Calculated properties

## an O vacancy with added H near the interface of amorphous Al2O3 on amorphous SiO2, 5.2 Å into the amorphous Al2O3 from interface 1
r²SCAN results
remark: one site in one model; includes a wider rearrangement of the stack; a lower structure may be missing; the passivant doesn't stay bonded at the defect; binding against interstitial H probably comes from the glass's unlike sites, not an attraction; its depth differs with its charge; not checked against measurements
H binding energy relative to interstitial H 2.1 Å into a-Al<sub>2</sub>O<sub>3</sub>, positive if bound, E<sub>F</sub> at midgap of a-Al<sub>2</sub>O<sub>3</sub>: 1.35 eV